Relaxed structures from a DFT study of O on C's site at the coherent twin boundary on (111) in C (Fd-3m)

They can include metastable forms and reference structures, such as a clean host or a free molecule. Learned potentials proposed many of the starting structures, and made any amorphous part.

A guest at one site (C431O), relaxed in r2SCAN:
432
Lattice="7.5515 -4.3599 0 0 8.7197 0 0 0 37.0507" pbc="T T T"
C 3.795 -2.19 1.513
C 6.312 -2.192 1.513
C 0.018 -0.009 1.513
C 2.536 -0.009 1.506
C 5.052 -0.01 1.508
C 1.277 2.17 1.508
C 3.798 2.174 1.5
C 6.312 2.17 1.508
C 0.017 4.345 1.5
C 2.535 4.351 1.508
C 5.055 4.351 1.513
C 1.277 6.529 1.506
C 5.057 -2.919 2.032
C 1.277 -0.736 2.024
C 3.794 -0.736 2.022
C 6.31 -0.739 2.021
C 0.018 1.442 2.031
C 2.545 1.449 2.008
C 5.054 1.446 2.019
C 1.276 3.621 2.019
C 3.796 3.626 2.021
C 6.313 3.625 2.031
C 0.018 5.793 2.008
C 2.535 5.804 2.022
C 2.551 1.453 3.536
C 0.018 5.785 3.536
C 5.056 -2.918 3.584
C 1.278 -0.737 3.566
C 3.793 -0.735 3.562
C 6.307 -0.739 3.563
C 0.024 1.443 3.582
C 5.054 1.445 3.561
C 1.277 3.622 3.561
C 3.795 3.629 3.563
C 6.315 3.619 3.582
C 2.534 5.804 3.562
C 6.328 -3.653 4.12
C 2.531 -1.46 4.076
C 5.048 -1.461 4.082
C 1.299 0.728 4.067
C 3.8 0.721 4.071
C 6.307 0.711 4.072
C 0.014 2.897 4.082
C 2.539 2.904 4.072
C 5.051 2.901 4.082
C 1.276 5.07 4.071
C 3.79 5.08 4.082
C 0.02 7.233 4.067
C 1.49 0.845 5.522
C 0.015 7.008 5.522
C 2.518 -1.453 5.614
C 5.028 -1.446 5.625
C 3.813 0.724 5.618
C 6.292 0.698 5.621
C 0.008 2.896 5.621
C 2.542 2.924 5.621
C 5.049 2.907 5.621
C 1.28 5.057 5.618
C 3.767 5.09 5.625
C 6.225 -3.593 5.689
C 3.77 -2.176 6.135
C 2.541 0.01 6.119
C 5.042 -0.006 6.134
C 1.286 2.186 6.124
C 3.791 2.182 6.135
C 6.302 2.154 6.124
C 0.007 4.347 6.135
C 2.527 4.357 6.134
C 1.263 6.515 6.119
C 6.274 -2.155 6.151
C 5.004 4.366 6.151
O 7.322 -4.226 6.334
C 7.467 -4.31 7.74
C 3.76 -2.17 7.677
C 6.273 -2.157 7.693
C 2.499 0.014 7.661
C 5.024 0.009 7.677
C 7.543 0.003 7.677
C 1.253 2.181 7.674
C 3.77 2.187 7.677
C 6.29 2.186 7.674
C 2.505 4.366 7.677
C 5.005 4.367 7.693
C 1.238 6.55 7.661
C 5.014 -2.894 8.204
C 7.529 -2.875 8.225
C 1.225 -0.706 8.158
C 3.757 -0.717 8.191
C 6.278 -0.712 8.202
C 2.506 1.46 8.191
C 5.026 1.462 8.193
C 7.541 1.461 8.191
C 1.248 3.638 8.193
C 3.756 3.641 8.202
C 6.255 3.639 8.225
C 2.5 5.826 8.191
C 1.235 -0.712 9.748
C 5.017 -2.896 9.768
C 7.535 -2.886 9.777
C 3.759 -0.717 9.758
C 6.277 -0.714 9.766
C 2.503 1.462 9.759
C 5.021 1.462 9.762
C 7.538 1.463 9.759
C 1.245 3.642 9.762
C 3.758 3.642 9.766
C 6.267 3.639 9.777
C 2.501 5.824 9.758
C 7.533 -4.348 10.282
C 3.759 -2.169 10.28
C 6.275 -2.166 10.288
C 2.499 0.01 10.272
C 5.018 0.01 10.279
C 7.538 0.01 10.28
C 1.246 2.192 10.284
C 3.761 2.188 10.28
C 6.277 2.186 10.284
C 2.501 4.37 10.279
C 5.014 4.369 10.288
C 1.242 6.552 10.272
C 7.537 -4.351 11.821
C 3.76 -2.17 11.82
C 6.278 -2.169 11.824
C 2.501 0.008 11.816
C 5.019 0.009 11.82
C 7.538 0.01 11.82
C 1.246 2.19 11.822
C 3.762 2.188 11.82
C 6.279 2.187 11.822
C 2.503 4.37 11.82
C 5.018 4.369 11.824
C 1.244 6.551 11.816
C 6.279 -3.624 12.335
C 2.503 -1.444 12.332
C 5.019 -1.444 12.335
C 7.539 -1.444 12.335
C 1.245 0.735 12.333
C 3.761 0.735 12.332
C 6.279 0.735 12.335
C 2.504 2.916 12.335
C 5.02 2.914 12.335
C 7.538 2.915 12.333
C 1.245 5.097 12.332
C 3.761 5.096 12.335
C 6.281 -3.625 13.875
C 2.505 -1.445 13.874
C 5.022 -1.445 13.875
C 7.54 -1.445 13.875
C 1.247 0.734 13.875
C 3.763 0.734 13.874
C 6.281 0.734 13.875
C 2.506 2.915 13.875
C 5.022 2.914 13.875
C 7.54 2.914 13.875
C 1.247 5.095 13.874
C 3.763 5.095 13.875
C 5.023 -2.899 14.389
C 7.54 -2.899 14.388
C 1.247 -0.719 14.388
C 3.764 -0.719 14.388
C 6.282 -0.719 14.389
C 2.506 1.461 14.388
C 5.023 1.46 14.388
C 7.54 1.461 14.388
C 1.248 3.641 14.388
C 3.764 3.641 14.389
C 6.282 3.641 14.388
C 2.506 5.821 14.388
C 5.025 -2.9 15.93
C 7.542 -2.9 15.929
C 1.249 -0.72 15.929
C 3.766 -0.72 15.929
C 6.284 -0.72 15.93
C 2.508 1.46 15.929
C 5.025 1.459 15.929
C 7.542 1.46 15.929
C 1.249 3.64 15.929
C 3.766 3.64 15.93
C 6.284 3.64 15.929
C 2.508 5.82 15.929
C 7.543 -4.354 16.443
C 3.767 -2.174 16.443
C 6.284 -2.174 16.443
C 2.508 0.006 16.443
C 5.025 0.006 16.443
C 7.543 0.006 16.443
C 1.25 2.186 16.443
C 3.767 2.186 16.443
C 6.284 2.186 16.443
C 2.508 4.366 16.443
C 5.026 4.366 16.443
C 1.25 6.546 16.443
C 7.545 -4.355 17.984
C 3.769 -2.175 17.984
C 6.286 -2.175 17.984
C 2.51 0.005 17.984
C 5.027 0.005 17.984
C 7.545 0.005 17.984
C 1.252 2.185 17.984
C 3.769 2.185 17.984
C 6.286 2.185 17.984
C 2.51 4.365 17.984
C 5.027 4.365 17.984
C 1.252 6.545 17.984
C 6.287 -3.629 18.498
C 2.511 -1.449 18.498
C 5.028 -1.449 18.498
C 7.545 -1.449 18.498
C 1.252 0.731 18.498
C 3.769 0.731 18.498
C 6.287 0.731 18.498
C 2.511 2.911 18.498
C 5.028 2.911 18.498
C 7.545 2.911 18.498
C 1.252 5.091 18.498
C 3.769 5.091 18.498
C 6.289 -3.63 20.039
C 2.513 -1.45 20.039
C 5.03 -1.45 20.039
C 7.547 -1.45 20.039
C 1.254 0.73 20.039
C 3.771 0.73 20.039
C 6.289 0.73 20.039
C 2.513 2.91 20.039
C 5.03 2.91 20.039
C 7.547 2.91 20.039
C 1.254 5.09 20.039
C 3.771 5.09 20.039
C 5.031 -2.903 20.552
C 7.548 -2.903 20.552
C 1.255 -0.723 20.552
C 3.772 -0.723 20.552
C 6.289 -0.723 20.552
C 2.513 1.456 20.552
C 5.031 1.456 20.552
C 7.548 1.456 20.552
C 1.255 3.636 20.552
C 3.772 3.636 20.552
C 6.289 3.636 20.552
C 2.513 5.816 20.552
C 5.033 -2.905 22.093
C 7.55 -2.905 22.093
C 1.257 -0.725 22.093
C 3.774 -0.725 22.093
C 6.291 -0.725 22.093
C 2.515 1.455 22.093
C 5.033 1.455 22.093
C 7.55 1.455 22.093
C 1.257 3.635 22.093
C 3.774 3.635 22.093
C 6.291 3.635 22.093
C 2.515 5.815 22.093
C 7.55 -4.358 22.607
C 3.775 -2.178 22.607
C 6.292 -2.178 22.607
C 2.516 0.002 22.607
C 5.033 0.002 22.607
C 7.55 0.002 22.607
C 1.257 2.182 22.607
C 3.775 2.182 22.607
C 6.292 2.182 22.607
C 2.516 4.362 22.607
C 5.033 4.362 22.607
C 1.257 6.541 22.607
C 3.777 -2.179 24.148
C 6.294 -2.179 24.148
C 0.001 0.001 24.148
C 2.518 0.001 24.148
C 5.035 0.001 24.148
C 1.259 2.181 24.148
C 3.777 2.181 24.148
C 6.294 2.181 24.148
C 0.001 4.36 24.148
C 2.518 4.36 24.148
C 5.035 4.36 24.148
C 1.259 6.54 24.148
C 6.294 -3.633 24.662
C 2.519 -1.453 24.662
C 5.036 -1.453 24.662
C 1.26 0.727 24.662
C 3.777 0.727 24.662
C 6.294 0.727 24.662
C 0.001 2.907 24.662
C 2.519 2.907 24.662
C 5.036 2.907 24.662
C 1.26 5.087 24.662
C 3.777 5.087 24.662
C 0.001 7.267 24.662
C 6.296 -3.634 26.201
C 2.52 -1.454 26.201
C 5.038 -1.454 26.201
C 1.262 0.726 26.201
C 3.779 0.726 26.201
C 6.296 0.726 26.201
C 0.003 2.906 26.201
C 2.52 2.906 26.201
C 5.038 2.906 26.201
C 1.262 5.086 26.201
C 3.779 5.086 26.201
C 0.003 7.266 26.201
C 5.038 -2.908 26.718
C 1.263 -0.728 26.718
C 3.78 -0.728 26.718
C 6.297 -0.728 26.718
C 0.004 1.452 26.718
C 2.521 1.452 26.718
C 5.038 1.452 26.718
C 1.262 3.632 26.718
C 3.78 3.632 26.718
C 6.297 3.632 26.718
C 0.004 5.812 26.718
C 2.521 5.812 26.718
C 5.041 -2.909 28.283
C 1.265 -0.729 28.283
C 3.782 -0.729 28.283
C 6.299 -0.729 28.283
C 0.006 1.451 28.283
C 2.523 1.451 28.283
C 5.04 1.451 28.283
C 1.265 3.631 28.283
C 3.782 3.631 28.283
C 6.299 3.631 28.283
C 0.006 5.811 28.283
C 2.523 5.811 28.283
C 6.3 -3.636 28.801
C 2.524 -1.456 28.801
C 5.041 -1.456 28.801
C 1.265 0.724 28.801
C 3.783 0.724 28.801
C 6.3 0.724 28.801
C 0.007 2.904 28.801
C 2.524 2.904 28.801
C 5.041 2.904 28.801
C 1.265 5.084 28.801
C 3.783 5.084 28.801
C 0.007 7.264 28.801
C 6.302 -3.637 30.34
C 2.526 -1.457 30.34
C 5.043 -1.457 30.34
C 1.267 0.723 30.34
C 3.784 0.723 30.34
C 6.302 0.723 30.34
C 0.009 2.903 30.34
C 2.526 2.903 30.34
C 5.043 2.903 30.34
C 1.267 5.082 30.34
C 3.784 5.082 30.34
C 0.009 7.262 30.34
C 3.785 -2.184 30.854
C 6.302 -2.184 30.854
C 0.009 -0.004 30.854
C 2.527 -0.004 30.854
C 5.044 -0.004 30.854
C 1.268 2.176 30.854
C 3.785 2.176 30.854
C 6.302 2.176 30.854
C 0.009 4.355 30.854
C 2.526 4.355 30.854
C 5.044 4.356 30.854
C 1.268 6.535 30.854
C 3.787 -2.185 32.395
C 6.304 -2.186 32.395
C 0.011 -0.006 32.395
C 2.529 -0.006 32.395
C 5.046 -0.005 32.395
C 1.27 2.174 32.395
C 3.787 2.174 32.395
C 6.304 2.175 32.395
C 0.011 4.354 32.395
C 2.528 4.354 32.395
C 5.046 4.354 32.395
C 1.27 6.534 32.395
C 5.046 -2.912 32.909
C 1.271 -0.733 32.909
C 3.788 -0.733 32.909
C 6.305 -0.733 32.908
C 0.012 1.447 32.908
C 2.529 1.447 32.909
C 5.046 1.448 32.908
C 1.27 3.627 32.908
C 3.788 3.628 32.908
C 6.305 3.628 32.908
C 0.012 5.807 32.909
C 2.529 5.807 32.909
C 5.048 -2.914 34.45
C 1.273 -0.734 34.45
C 3.79 -0.734 34.45
C 6.307 -0.734 34.449
C 0.014 1.446 34.449
C 2.531 1.446 34.45
C 5.048 1.447 34.449
C 1.272 3.626 34.449
C 3.79 3.627 34.449
C 6.307 3.627 34.449
C 0.014 5.806 34.45
C 2.531 5.806 34.45
C 6.307 -3.641 34.963
C 2.532 -1.461 34.963
C 5.049 -1.461 34.964
C 1.273 0.719 34.963
C 3.79 0.719 34.963
C 6.307 0.72 34.963
C 0.014 2.898 34.962
C 2.531 2.899 34.963
C 5.049 2.9 34.962
C 1.273 5.079 34.963
C 3.79 5.079 34.964
C 0.015 7.26 34.963
C 6.309 -3.642 36.505
C 2.534 -1.462 36.504
C 5.051 -1.462 36.506
C 1.274 0.718 36.505
C 3.792 0.719 36.503
C 6.309 0.718 36.504
C 0.016 2.896 36.502
C 2.533 2.899 36.504
C 5.052 2.9 36.502
C 1.275 5.078 36.503
C 3.793 5.078 36.506
C 0.016 7.259 36.505
C 3.794 -2.189 37.02
C 6.31 -2.19 37.02
C 0.016 -0.008 37.02
C 2.534 -0.009 37.017
C 5.051 -0.009 37.018
C 1.274 2.171 37.018
C 3.795 2.174 37.014
C 6.31 2.173 37.018
C 0.016 4.348 37.014
C 2.534 4.351 37.018
C 5.052 4.352 37.02
C 1.276 6.531 37.017

A guest at one site (C431O), relaxed in r2SCAN:
432
Lattice="7.5515 -4.3599 0 0 8.7197 0 0 0 37.0507" pbc="T T T"
C 3.771 -2.16 1.501
C 6.292 -2.161 1.507
C 0 0.018 1.514
C 2.517 0.019 1.509
C 5.035 0.018 1.509
C 1.26 2.199 1.507
C 3.781 2.2 1.501
C 6.295 2.2 1.514
C 0 4.38 1.514
C 2.517 4.378 1.509
C 5.035 4.379 1.509
C 1.257 6.56 1.514
C 5.025 -2.883 2.009
C 1.257 -0.708 2.032
C 3.774 -0.708 2.02
C 6.293 -0.708 2.023
C 0 1.472 2.025
C 2.527 1.477 2.009
C 5.038 1.472 2.022
C 1.259 3.652 2.023
C 3.778 3.652 2.02
C 6.295 3.652 2.032
C 0 5.837 2.033
C 2.514 5.832 2.022
C 5.019 -2.879 3.536
C 2.533 1.481 3.537
C 1.261 -0.702 3.583
C 3.774 -0.707 3.562
C 6.293 -0.71 3.563
C 0 1.473 3.567
C 5.039 1.47 3.564
C 1.259 3.65 3.563
C 3.778 3.653 3.562
C 6.291 3.657 3.582
C 0 5.836 3.585
C 2.513 5.83 3.564
C 6.273 -3.601 4.068
C 2.515 -1.438 4.083
C 5.028 -1.431 4.072
C 3.783 0.745 4.073
C 6.294 0.74 4.083
C 1.279 0.759 4.068
C 0 2.92 4.077
C 2.524 2.928 4.072
C 5.037 2.922 4.083
C 1.258 5.1 4.083
C 3.769 5.105 4.073
C 0 7.305 4.121
C 6.076 -3.493 5.523
C 1.476 0.866 5.523
C 2.511 -1.443 5.622
C 5.019 -1.422 5.619
C 3.802 0.738 5.622
C 6.291 0.715 5.626
C 0 2.905 5.615
C 2.533 2.938 5.619
C 5.041 2.917 5.622
C 1.261 5.075 5.626
C 3.75 5.098 5.622
C 0 7.186 5.69
C 3.768 -2.169 6.136
C 6.274 -2.166 6.12
C 2.536 0.019 6.125
C 5.036 0.008 6.135
C 1.278 2.194 6.12
C 3.785 2.19 6.136
C 0 4.351 6.136
C 2.516 4.368 6.135
C 5.016 4.379 6.125
C 6.282 2.149 6.152
C 1.27 6.509 6.152
O 0.001 8.453 6.335
C 6.291 -2.204 7.662
C 2.515 -0.008 7.675
C 5.033 -0.016 7.678
C 6.284 2.149 7.694
C 1.261 2.155 7.662
C 3.778 2.169 7.678
C 0 4.34 7.678
C 2.519 4.344 7.678
C 5.038 4.352 7.675
C 1.268 6.509 7.694
C 3.774 6.529 7.678
C 0 8.619 7.741
C 3.774 -0.74 8.194
C 6.295 -0.749 8.192
C 0 1.412 8.159
C 2.517 1.438 8.192
C 5.031 1.431 8.203
C 1.257 3.61 8.192
C 3.778 3.62 8.194
C 6.279 3.596 8.226
C 0 5.787 8.205
C 2.521 5.791 8.203
C 5.035 5.798 8.192
C 1.274 7.956 8.226
C 0 1.424 9.749
C 3.776 -0.745 9.763
C 6.294 -0.748 9.759
C 2.517 1.435 9.76
C 5.032 1.431 9.767
C 1.258 3.612 9.759
C 3.776 3.615 9.763
C 6.285 3.606 9.778
C 0 5.791 9.769
C 2.52 5.791 9.767
C 5.035 5.795 9.76
C 1.267 7.966 9.778
C 6.295 -2.202 10.273
C 2.521 -0.019 10.285
C 5.035 -0.021 10.28
C 1.258 2.158 10.273
C 3.775 2.161 10.28
C 6.291 2.156 10.289
C 0 4.338 10.28
C 2.517 4.339 10.28
C 5.032 4.341 10.285
C 1.262 6.516 10.289
C 3.777 6.521 10.28
C 0 8.696 10.283
C 6.295 -2.2 11.817
C 2.519 -0.017 11.823
C 5.035 -0.02 11.821
C 1.257 2.16 11.817
C 3.775 2.162 11.821
C 6.292 2.159 11.825
C 0 4.34 11.821
C 2.517 4.34 11.821
C 5.033 4.342 11.823
C 1.26 6.519 11.825
C 3.777 6.522 11.821
C 0 8.701 11.822
C 5.036 -1.472 12.333
C 1.259 0.709 12.334
C 3.777 0.709 12.335
C 6.293 0.707 12.336
C 0 2.887 12.333
C 2.516 2.888 12.333
C 5.034 2.889 12.336
C 1.259 5.067 12.336
C 3.775 5.069 12.335
C 6.293 5.069 12.334
C 0 7.247 12.336
C 2.518 7.248 12.336
C 5.035 -1.47 13.875
C 1.259 0.711 13.875
C 3.777 0.711 13.876
C 6.293 0.71 13.876
C 0 2.89 13.875
C 2.517 2.89 13.875
C 5.034 2.891 13.876
C 1.259 5.07 13.876
C 3.776 5.071 13.876
C 6.293 5.071 13.875
C 0 7.25 13.876
C 2.518 7.25 13.876
C 3.777 -0.742 14.389
C 6.293 -0.743 14.389
C 0 1.438 14.389
C 2.517 1.438 14.389
C 5.035 1.438 14.39
C 1.259 3.617 14.389
C 3.775 3.618 14.389
C 6.293 3.618 14.389
C 0 5.797 14.39
C 2.517 5.798 14.39
C 5.035 5.798 14.389
C 1.259 7.978 14.389
C 3.776 -0.74 15.93
C 6.293 -0.74 15.93
C 0 1.44 15.93
C 2.517 1.44 15.93
C 5.035 1.44 15.93
C 1.259 3.62 15.93
C 3.776 3.62 15.93
C 6.293 3.62 15.93
C 0 5.8 15.93
C 2.517 5.8 15.93
C 5.035 5.8 15.93
C 1.259 7.98 15.93
C 6.293 -2.193 16.444
C 2.518 -0.013 16.444
C 5.035 -0.013 16.444
C 1.259 2.167 16.444
C 3.776 2.167 16.444
C 6.293 2.167 16.444
C 0 4.347 16.444
C 2.517 4.347 16.444
C 5.034 4.347 16.444
C 1.259 6.527 16.444
C 3.776 6.527 16.444
C 0 8.707 16.444
C 6.293 -2.19 17.985
C 2.518 -0.01 17.985
C 5.035 -0.01 17.985
C 1.259 2.169 17.985
C 3.776 2.17 17.985
C 6.293 2.17 17.985
C 0 4.349 17.985
C 2.517 4.349 17.985
C 5.035 4.349 17.985
C 1.259 6.529 17.985
C 3.776 6.529 17.985
C 0 8.709 17.985
C 5.035 -1.463 18.499
C 1.259 0.717 18.499
C 3.776 0.717 18.499
C 6.293 0.717 18.499
C 0 2.897 18.499
C 2.517 2.897 18.499
C 5.035 2.897 18.499
C 1.259 5.077 18.499
C 3.776 5.077 18.499
C 6.293 5.077 18.499
C 0 7.257 18.499
C 2.517 7.257 18.499
C 5.035 -1.461 20.04
C 1.259 0.719 20.04
C 3.776 0.719 20.04
C 6.293 0.719 20.04
C 0 2.899 20.04
C 2.517 2.899 20.04
C 5.035 2.899 20.04
C 1.259 5.079 20.04
C 3.776 5.079 20.04
C 6.293 5.079 20.04
C 0 7.259 20.04
C 2.517 7.259 20.04
C 3.776 -0.733 20.553
C 6.293 -0.733 20.553
C 0 1.446 20.553
C 2.517 1.446 20.553
C 5.035 1.446 20.553
C 1.259 3.626 20.553
C 3.776 3.626 20.553
C 6.293 3.626 20.553
C 0 5.806 20.553
C 2.517 5.806 20.553
C 5.035 5.806 20.553
C 1.259 7.986 20.553
C 3.776 -0.731 22.094
C 6.293 -0.731 22.094
C 0 1.449 22.094
C 2.517 1.449 22.094
C 5.035 1.449 22.094
C 1.259 3.629 22.094
C 3.776 3.629 22.094
C 6.293 3.629 22.094
C 0 5.809 22.094
C 2.517 5.809 22.094
C 5.035 5.809 22.094
C 1.259 7.989 22.094
C 6.293 -2.184 22.608
C 2.517 -0.004 22.608
C 5.035 -0.004 22.608
C 1.259 2.176 22.608
C 3.776 2.176 22.608
C 6.293 2.176 22.608
C 0 4.356 22.608
C 2.517 4.356 22.608
C 5.035 4.356 22.608
C 1.259 6.536 22.608
C 3.776 6.536 22.608
C 0 8.716 22.608
C 6.293 -2.182 24.149
C 2.517 -0.002 24.149
C 5.035 -0.002 24.149
C 1.259 2.178 24.149
C 3.776 2.178 24.149
C 6.293 2.178 24.149
C 0 4.358 24.149
C 2.517 4.358 24.149
C 5.035 4.358 24.149
C 1.259 6.538 24.149
C 3.776 6.538 24.149
C 0 8.718 24.149
C 6.293 -3.634 24.662
C 2.517 -1.454 24.662
C 5.035 -1.454 24.662
C 1.259 0.726 24.662
C 3.776 0.726 24.662
C 6.293 0.726 24.662
C 0 2.906 24.662
C 2.517 2.906 24.662
C 5.035 2.906 24.662
C 1.259 5.086 24.662
C 3.776 5.086 24.662
C 0 7.266 24.662
C 6.293 -3.632 26.202
C 2.517 -1.452 26.202
C 5.035 -1.452 26.202
C 1.259 0.728 26.202
C 3.776 0.728 26.202
C 6.293 0.728 26.202
C 0 2.908 26.202
C 2.517 2.908 26.202
C 5.035 2.908 26.202
C 1.259 5.088 26.202
C 3.776 5.088 26.202
C 0 7.268 26.202
C 5.035 -2.905 26.719
C 1.259 -0.725 26.719
C 3.776 -0.725 26.719
C 6.293 -0.725 26.719
C 0 1.455 26.719
C 2.517 1.455 26.719
C 5.035 1.455 26.719
C 1.259 3.635 26.719
C 3.776 3.635 26.719
C 6.293 3.635 26.719
C 0 5.815 26.719
C 2.517 5.815 26.719
C 5.035 -2.902 28.284
C 1.259 -0.722 28.284
C 3.776 -0.722 28.284
C 6.293 -0.722 28.284
C 0 1.458 28.284
C 2.517 1.458 28.284
C 5.035 1.458 28.284
C 1.259 3.638 28.284
C 3.776 3.638 28.284
C 6.293 3.638 28.284
C 0 5.818 28.284
C 2.517 5.818 28.284
C 6.293 -3.628 28.801
C 2.517 -1.448 28.801
C 5.035 -1.448 28.801
C 1.259 0.732 28.801
C 3.776 0.732 28.801
C 6.293 0.732 28.801
C 0 2.912 28.801
C 2.517 2.912 28.801
C 5.035 2.912 28.801
C 1.259 5.092 28.801
C 3.776 5.092 28.801
C 0 7.272 28.801
C 6.293 -3.626 30.341
C 2.517 -1.446 30.341
C 5.035 -1.446 30.341
C 1.259 0.734 30.341
C 3.776 0.734 30.341
C 6.293 0.734 30.341
C 0 2.914 30.341
C 2.517 2.914 30.341
C 5.035 2.914 30.341
C 1.259 5.094 30.341
C 3.776 5.094 30.341
C 0 7.274 30.341
C 3.776 -2.172 30.855
C 6.293 -2.172 30.855
C 0 0.008 30.855
C 2.517 0.008 30.855
C 5.035 0.008 30.855
C 1.259 2.188 30.855
C 3.776 2.188 30.855
C 6.293 2.188 30.855
C 0 4.368 30.855
C 2.517 4.368 30.855
C 5.035 4.368 30.855
C 1.259 6.548 30.855
C 3.776 -2.169 32.396
C 6.293 -2.169 32.396
C 0 0.011 32.395
C 2.517 0.011 32.396
C 5.035 0.011 32.396
C 1.259 2.191 32.396
C 3.776 2.19 32.396
C 6.293 2.19 32.396
C 0 4.371 32.396
C 2.517 4.37 32.396
C 5.035 4.37 32.396
C 1.259 6.55 32.396
C 5.035 -2.895 32.909
C 1.259 -0.715 32.909
C 3.776 -0.715 32.909
C 6.293 -0.715 32.909
C 0 1.465 32.91
C 2.517 1.464 32.909
C 5.035 1.464 32.909
C 1.259 3.645 32.909
C 3.776 3.644 32.909
C 6.293 3.645 32.909
C 0 5.824 32.91
C 2.517 5.824 32.909
C 1.258 -0.713 34.45
C 6.294 3.647 34.45
C 5.035 -2.893 34.45
C 3.776 -0.713 34.45
C 6.293 -0.713 34.45
C 0 1.467 34.451
C 2.517 1.467 34.45
C 5.035 1.467 34.45
C 1.259 3.647 34.45
C 3.776 3.647 34.45
C 0 5.827 34.451
C 2.517 5.827 34.45
C 6.294 -3.619 34.964
C 2.516 -1.439 34.963
C 5.034 -1.439 34.964
C 1.258 0.741 34.964
C 3.776 0.74 34.964
C 6.293 0.741 34.965
C 0 2.921 34.964
C 2.518 2.921 34.964
C 5.036 2.921 34.963
C 1.259 5.101 34.965
C 3.776 5.1 34.964
C 0 7.281 34.964
C 6.294 -3.617 36.506
C 2.516 -1.437 36.503
C 5.034 -1.437 36.504
C 1.258 0.743 36.506
C 3.776 0.743 36.504
C 6.294 0.744 36.506
C 0 2.924 36.505
C 2.518 2.923 36.504
C 5.037 2.923 36.503
C 1.259 5.103 36.506
C 3.776 5.103 36.504
C 0 7.283 36.506
C 3.773 -2.162 37.015
C 6.294 -2.163 37.018
C 0 0.016 37.021
C 2.516 0.016 37.018
C 5.035 0.017 37.018
C 1.259 2.197 37.018
C 3.779 2.198 37.015
C 6.295 2.197 37.021
C 0 4.379 37.021
C 2.517 4.377 37.018
C 5.036 4.376 37.018
C 1.258 6.557 37.021
